Computed values

Within rev-vdW-DF2, TaF₅/Al₃Ta(110) (Al termination, C₂H₅ precoverage 2.9 nm⁻²) (lateral cell area: 1.4 nm²) is found to have a shortest bond between an Ta atom of the adsorbate and an Ta atom of the surface of 2.70 angstrom, a shortest Ta–Al bond length between adsorbate and surface of 2.97 angstrom, a shortest F–Al bond length between adsorbate and surface of 1.80 angstrom and a maximum Ta-F bond length within the adsorbate of 2.21 angstrom.